{"formula": "WAs2", "sg": "C2/m", "case": "(110) face, t_film = 9.3 Å", "xc": "GGA-PBE", "mean distance to the nearest neighbour [Å]": 2.550, "distance between the film's outermost nuclei [Å]": 8.448, "shortest distance between two atoms [Å]": 2.457}
{"formula": "TaNb3O8", "sg": "Cmmm", "case": "(010) surface, 3.5 Å film", "xc": "r²SCAN", "mean distance to the nearest neighbour [Å]": 1.964, "distance between the film's outermost nuclei [Å]": 2.531, "shortest distance between two atoms [Å]": 1.946}
{"formula": "AlBNSb", "sg": "P3m1", "case": "(11-20) face, t_film = 5.1 Å", "xc": "r²SCAN", "mean distance to the nearest neighbour [Å]": 1.760, "distance between the film's outermost nuclei [Å]": 4.273, "shortest distance between two atoms [Å]": 1.401}
{"formula": "NaNbO3", "sg": "R3c", "case": "(11-20) face, t_film = 8.1 Å", "xc": "DFT-LDA", "mean distance to the nearest neighbour [Å]": 1.932, "distance between the film's outermost nuclei [Å]": 8.817, "shortest distance between two atoms [Å]": 1.728}
{"formula": "TiAl", "sg": "P4/nmm", "case": "(100) surface, 8.4 Å film", "xc": "r²SCAN", "mean distance to the nearest neighbour [Å]": 2.686, "distance between the film's outermost nuclei [Å]": 6.889, "shortest distance between two atoms [Å]": 2.575}
{"formula": "As2Se3", "sg": "R-3m", "case": "sheet, 1 layer", "xc": "PBE+D3(BJ)", "mean distance to the nearest neighbour [Å]": 2.654, "height between the outermost atoms [Å]": 6.450, "lattice constant a [Å]": 3.753}
{"formula": "NiTi2", "case": "slab cut parallel to the (111) plane, ca. 10 Å thick, outermost titanium exchanged for tungsten", "xc": "GGA-PBE", "mean distance to the nearest neighbour [Å]": 2.453, "height between the outermost atoms [Å]": 7.408, "distance from a replaced site to the nearest atom of the rest of the film [Å]": 2.386}
{"formula": "NbSSe", "sg": "Pm", "case": "freestanding sheet, layer number N = 1", "xc": "PBE+D3(BJ)", "mean distance to the nearest neighbour [Å]": 2.508, "height between the outermost atoms [Å]": 3.351, "lattice constant a [Å]": 3.372, "lattice constant b [Å]": 5.862}
{"formula": "Cd2AsCl", "sg": "P3m1", "case": "(11-20) face, t_film = 9.0 Å", "xc": "GGA-PBE", "mean distance to the nearest neighbour [Å]": 2.584, "distance between the film's outermost nuclei [Å]": 7.826, "shortest distance between two atoms [Å]": 2.536}
{"formula": "CoPtSi4", "sg": "P4/mmm", "case": "(101) face, t_film = 9.6 Å", "xc": "GGA-PBEsol", "mean distance to the nearest neighbour [Å]": 2.325, "distance between the film's outermost nuclei [Å]": 7.904, "shortest distance between two atoms [Å]": 2.270}
{"formula": "Ge2SiN4", "sg": "P21/m", "case": "(010) face, t_film = 4.6 Å", "xc": "GGA-PBE", "mean distance to the nearest neighbour [Å]": 1.743, "distance between the film's outermost nuclei [Å]": 3.736, "shortest distance between two atoms [Å]": 1.629}
{"formula": "TaMoN2", "sg": "P3m1", "case": "(11-20) face, t_film = 6.1 Å", "xc": "GGA-PBEsol", "mean distance to the nearest neighbour [Å]": 1.954, "distance between the film's outermost nuclei [Å]": 4.995, "shortest distance between two atoms [Å]": 1.911}
{"formula": "ScInN2", "sg": "P4/mmm", "case": "(110) surface, 6.9 Å film", "xc": "GGA-PBE", "mean distance to the nearest neighbour [Å]": 2.247, "distance between the film's outermost nuclei [Å]": 4.680, "shortest distance between two atoms [Å]": 2.184}
{"formula": "SnSi5C6", "sg": "P31m", "case": "(10-10) face, t_film = 9.5 Å", "xc": "GGA-PBE", "mean distance to the nearest neighbour [Å]": 1.864, "distance between the film's outermost nuclei [Å]": 8.405, "shortest distance between two atoms [Å]": 1.766}
{"formula": "ordered Hg0.5Zn0.5Te", "sg": "R3m", "case": "(11-20) face, t_film = 6.7 Å", "xc": "GGA-PBEsol", "mean distance to the nearest neighbour [Å]": 2.639, "distance between the film's outermost nuclei [Å]": 5.007, "shortest distance between two atoms [Å]": 2.578}
{"formula": "AgInSn", "sg": "P3m1", "case": "(11-20) surface, 6.7 Å film", "xc": "GGA-PBEsol", "mean distance to the nearest neighbour [Å]": 2.796, "distance between the film's outermost nuclei [Å]": 4.979, "shortest distance between two atoms [Å]": 2.763}